Calculated properties

BeHfSi (space group P63/mmc), (11-20) surface, 5.5 Å film by r2SCAN meta-GGA → surface formation energy 2.42 J/m²
Mg2MnGaN4 (space group Pmn21), (110) surface, 8.5 Å film by PET-OMat-S (machine-learned potential) → surface formation energy 1.17 J/m²
NaSrBi (10-10) surface (space group #189), 21.6 Å thick layer by HSE06 hybrid DFT → surface formation energy 0.61 J/m²
Pt6Ni5Al (1 0 0) surface (space group #12), 12.9 Å thick layer by DFT (PBEsol) → surface formation energy 1.94 J/m²
CuAlSe2 (1 0 1) surface (space group #84), 4.2 Å thick layer by DFT-LDA (remark: doubtful: it includes the strain energy of another functional's geometry) → surface formation energy 0.46 J/m²
YAg8 (1 0 1) surface (space group #139), 7.6 Å thick layer by rev-vdW-DF2 (remark: doubtful: it includes the strain energy of another functional's geometry) → surface formation energy 1.10 J/m²
Ag4Cu (1 0 0) surface (space group #63), 7.9 Å thick layer by MACE-MPA-0 (machine-learned potential) → surface formation energy 0.83 J/m²
CoAg2Cu2 (0 0 1) surface (space group #139), 9.0 Å thick layer by MACE-MPA-0 (machine-learned potential) → surface formation energy 0.81 J/m²
AgCu9 (space group P4/m), (101) surface, 12.2 Å film by SOGGA (remark: doubtful: it includes the strain energy of another functional's geometry) → surface formation energy 1.95 J/m²
Zr2CrN3 (0 1 0) surface (space group #71), 4.5 Å thick layer by PET-OMat-S (machine-learned potential) → surface formation energy 0.87 J/m²
SrRuPb2O6 (0 0 1) surface (space group #14), 16.6 Å thick layer by vdW-DF-cx (remark: doubtful: it includes the strain energy of another functional's geometry) → surface formation energy 0.91 J/m²
FeNiB2 (0 1 0) surface (space group #11), 7.5 Å thick layer by r2SCAN meta-GGA (remark: doubtful: it includes the strain energy of another functional's geometry) → surface formation energy 2.76 J/m²
ZrNbRuC (space group P-6m2), (11-20) surface, 4.7 Å film by DFT (PBEsol) → surface formation energy 2.53 J/m²
CsTlZn2Sb2 (space group P-3m1), (11-20) surface, 6.8 Å film by r²SCAN+SOC (remark: doubtful: it includes the strain energy of another functional's geometry) → surface formation energy 0.37 J/m²
HfTa5Mo6 (space group Immm), (001) surface, 6.8 Å film by r2SCAN meta-GGA → surface formation energy 2.93 J/m²
Pt2AuZn3 (1 1 0) surface (space group #123), 4.0 Å thick layer by DFT (PBEsol) → surface formation energy 1.59 J/m²